We ran PBE0-D3(BJ) on the gas-phase reaction Ni(dmap)2 + HF → NiF(dmap) + Hdmap (dmap: 1-dimethylamino-2-propoxo) (remark: not checked against measurements; the saddle lies below the separated products; a ground state's spin is unsure; the reactants first form a complex; the products need a change of spin; the barrier from the reactants' complex may be much higher) and found that its enthalpy of activation at 298 K (one step, relative to separated reactants) is -36.0 kJ/mol and its ΔS‡ (298 K, 1 bar), one step, relative to separated reactants is -142 J/(mol K). We ran r2SCAN-D4//ωB97X-D3(BJ) on the gas-phase reaction RuO4 + Si(NH2)4 → RuO3(NHSi(NH2)3)(OH) (second reactant: a molecular model of an amino group; surface modeled: silicon nitride) (remark: not checked against measurements; spin-contaminated; part of the path wasn't followed, so the barrier may be higher) and found that its ΔH‡(298 K) relative to separated reactants on the singlet surface is 102.3 kJ/mol. We ran r2SCAN-D4//PBE0-D3(BJ) on the gas-phase reaction Si2Cl6 + HF → SiFCl3 + SiHCl3 (remark: not checked against measurements; the barrier from the reactants' complex may be much higher) and found that its enthalpy of activation at 298 K (one step, relative to separated reactants) is 152.1 kJ/mol. We ran ωB97M-V//PBE0-D3(BJ) on the gas-phase reaction AlH3(NMe3) → AlH(NMe3) + H2 (remark: not checked against measurements) and found that its single-step enthalpy barrier at 298 K is 274.1 kJ/mol, its ΔG^‡ for one step at 298 K, 1 bar is 270 kJ/mol, its ΔG^‡ for one step at 500 K, 1 bar is 268 kJ/mol and its ΔG^‡ for one step at 700 K, 1 bar is 265 kJ/mol. When the gas-phase reaction IrCl(PF3)2 + NH3 → Ir(NH2)(PF3)2 + HCl is calculated with PBE0-D3(BJ) (remark: not checked against measurements; the saddle lies below the separated products; the barrier from the reactants' complex may be much higher), the enthalpy of activation at 298 K (one step, relative to separated reactants) is 46.4 kJ/mol and the ΔS‡ (298 K, 1 bar), one step, relative to separated reactants is -148 J/(mol K). We ran PBE0-D3(BJ) on the gas-phase reaction AlH2(dmap) → AlH(CH3N(CH3)CH2CH(CH2)O) + H2 (dmap: 1-dimethylamino-2-propoxide) (remark: the same calculation in ωB97M-V missed its lab check on main-group barriers) and found that its single-step activation enthalpy at 298 K is 240.7 kJ/mol and its activation entropy ΔS‡ at 298 K, 1 bar, one step is -21 J/(mol K). We ran r2SCAN+rVV10//PBE0-D3(BJ) on the gas-phase reaction W(CH3)6 → W(CH2)(CH3)4 + CH4 (remark: the same calculation in ωB97M-V missed its lab check on main-group barriers) and found that its single-step activation enthalpy at 298 K is 132.2 kJ/mol. We ran PBE0-D3(BJ)//ωB97X-D3(BJ) on the gas-phase oxidative addition Rh(CH2CHCH2)(CO) + Si2H6 → Rh(CH2CHCH2)(SiH3)2(CO) (remark: the same calculation in ωB97M-V missed its lab check on activation energies) and found that its ΔH‡(298 K) relative to separated reactants on the singlet surface is -132.7 kJ/mol.